Calculations on Ag on Ta's site in Ta2N (P-31m) (rich limits set by the pure elements or spontaneous vacancies, ignoring other compounds) with optB86b-vdW on r²SCAN geometries (remark: not checked against measurements) yield a solution energy (Ta-rich, Ag from bulk Ag) of 3.29 eV and a solution energy (N-rich, Ag from bulk Ag) of 1.74 eV.

Calculations on an O atom (bonded to 2 In and 1 Ga; 3.19 Å from the defect) at interstitial H (charge +1; as a hydroxyl; nearest metals Ga at 2.5 Å, In at 2.7 Å, Zn at 2.7 Å, In at 2.9 Å and Ga at 2.9 Å) in amorphous In-Ga-Zn oxide (In:Ga:Zn = 1:2:1) with LAK on r²SCAN geometries (remark: such values missed their lab check; a learned potential made the glass) yield a quadrupole coupling C_Q of ¹⁷O of -3.95 MHz.

Calculations on dissociation of adsorbed C2H2 into 2 adsorbed CH on the Si-terminated tetragonal MoSi2(112) surface with rev-vdW-DF2 (remark: this method missed its lab check; the surface itself rearranges) yield an activation barrier from the adsorbed reactant of 1.09 eV and an energy of the transition state relative to the gas-phase reactant of -1.24 eV.

Calculations on HCO(ads) on O-precovered Ir(111) with an O areal density of 7.8 × 10^14 cm⁻² (periodic surface cell of 1.03 square nanometres) with optB88-vdW//rev-vdW-DF2 (remark: the same calculation in rev-vdW-DF2 missed its lab check on clean surfaces) yield a formation energy (against CH4(g), H2O(g) and H2(g)) of 2.00 eV and a change in adsorption energy from the clean surface (positive if weaker) of 0.90 eV.

With HSE06 on r²SCAN geometries, we obtain for an O atom (bonded to 3 In and 1 Ga at 1.84 to 2.50 Å) in In-Ga-Zn oxide (amorphous, 2:1:2 metal atomic ratio) (quenched structure 3, no defects) (remark: such values missed their lab check; a learned potential made the glass) a quadrupole coupling C_Q of ¹⁷O of -4.69 MHz.

With scalar-relativistic PBE0, we obtain for a pair of neutral Li and V atoms in vacuum (lowest state identified, spin-unrestricted SCF) (remark: unlike r2SCAN's) a net number of unpaired spins (0.25 Å apart) of 0.00, a net number of unpaired spins (0.3 Å apart) of 0.00, a net number of unpaired spins (1.1 Å apart) of 0.00, a net number of unpaired spins (1.3 Å apart) of 4, a net number of unpaired spins (1.5 Å apart) of 4 and a net number of unpaired spins (1.6 Å apart) of 4.

Calculations on fluorite-type Ga2Pt (Fm-3m) with LAK (remark: not checked against measurements) yield a product ρλ of resistivity and mean free path (constant mean free path) of 8.17 ×10⁻¹⁶ Ω m².

With RPBE, we obtain for a single Ru atom adsorbed at a close-packed step of Mo(110) (remark: the same calculation in r2SCAN+rVV10 missed its lab check on metal adatoms) an adsorption energy at the step's foot, from the free atom (negative if bound) of -5.925 eV.

Calculations on a 5-layer stack of WS2 in AbA BcB CaC BcB AbA stacking (stacking notation starts at the bottom, capitals mark anions) with DFT (LDA) (remark: not checked against measurements) yield a lattice constant (fixed at the lone layer's) of 3.131 Å, an electrostatic potential step (vacuum above minus below) of 0.0 mV and an out-of-plane 2D polarization (positive upward) of 0.000 pC/m.

Calculations on the Σ21 (541)[-111] symmetric tilt grain boundary in CsCl-type RuAl with DFT (r2SCAN) yield a shortest Al-Al distance of 2.53 Å, a shortest Al-Ru distance of 2.38 Å and a shortest Ru-Ru distance of 2.35 Å.

With harmonic transition-state theory on RPBE//rev-vdW-DF2, we obtain for CH3CH2CH2CH3* → CH3CH2CH2CH2* + H* on the Si-terminated NbSi2(10-12) surface (remark: the surface itself rearranges; the reactant is unbound in this method, so this means little) a log10 of the forward rate constant in s⁻¹ (200 °C) of -2.3, a log10 of the forward rate constant in s⁻¹ (300 °C) of 0.1 and a log10 of the forward rate constant in s⁻¹ (400 °C) of 1.8.

Calculations on As-doped 4H-SiC (P6₃mc, 0.781% of Si sites substituted, 3.8×10²⁰ cm⁻³) (uncharged dopants in a regular array, each on a quasi-cubic site next to 4 carbon atoms, r2SCAN lattice as before doping, 3m symmetry at the dopant, SOC ignored) with LAK on r²SCAN geometries (remark: not checked against measurements; another form is close in energy, and other methods may prefer it) yield a shift of the valence band edge on doping (aligned at the host's cores) of -0.013 eV, a spectral weight kept by the valence band edge of 100 %, a share of the valence band edge on As of 0.1 %, a shift of the conduction band edge on doping (aligned at the host's cores) of -0.041 eV, a spectral weight kept by the conduction band edge of 94 % and a share of the conduction band edge on As of 2.0 %.

With DFT (r2SCAN), we obtain for cubic Rh (Fm-3m) (under uniaxial tension along [100], all other stress components relaxed) (remark: not checked against measurements; run without spin, though a magnetic state lies lower at the highest stress; in r2SCAN an instability sets in before the peak) an engineering tensile strain at the peak stress of 30 %.

Calculations on the reaction C5H9O2* + H2 → tBuCOOH + H* at a full inhibitor layer of pivalic acid (bound by tBuCOOH → C5H9O2* + ½ H2; 3.4 per nm²) on clean (111) facet of Cu (1.48 nm² surface unit cell, gas-phase pressure of 10 Pa) with transition-state theory on rev-vdW-DF2//r²SCAN+rVV10 (remark: r2SCAN+rVV10 missed its lab check on layers' densities and losses) yield a log10 of the net rate per site in s⁻¹, ignoring competing reactions (150 °C) of -4.1, a log10 of the net rate per site in s⁻¹, ignoring competing reactions (250 °C) of -2.8, a log10 of the net rate per site in s⁻¹, ignoring competing reactions (350 °C) of -2.0 and a log10 of the net rate per site in s⁻¹, ignoring competing reactions (450 °C) of -1.3.

Calculations on zinc-blende-type ZnO alloyed with Be at a cation fraction of 41.7% (zero external stress, random alloy modelled by one Zn28Be20O48 SQS) with HSE06 on r²SCAN+rVV10 geometries (remark: not checked against measurements) yield a highest filled level relative to the wurtzite phase's (aligned at the anions) of -0.03 eV and a lowest empty level relative to the wurtzite phase's (aligned at the anions) of -0.12 eV.

Calculations on dissociation of adsorbed SiH3OH into SiH2OH* and H* on Si-terminated t-WSi2(112) (tetragonal) with RPBE//rev-vdW-DF2 (remark: not checked against measurements) yield a reaction energy (each species adsorbed separately) of -0.94 eV.